Calculated properties

Formula & Symmetry & System & Functional & Result & observed \\
\hline
chalcopyrite CuGaSe$_{2}$ & I$\bar{4}$2d & at 4 GPa & HSE06 & theoretical electronic band gap 1.40 eV & CuGaSe2 (chalcopyrite, I-42d) at ambient pressure: band gap 1.63 eV (298 K, one of two listed values) \\
Mg5 O6 Zn1 & C2/m & (001)-plane biaxial strain: -2% & rigid-ion Morse (force field) & strain energy per atom 8.564 meV atom⁻¹; mean in-plane stress σ$_{∥}$ (positive = tensile) -7.477 GPa & - \\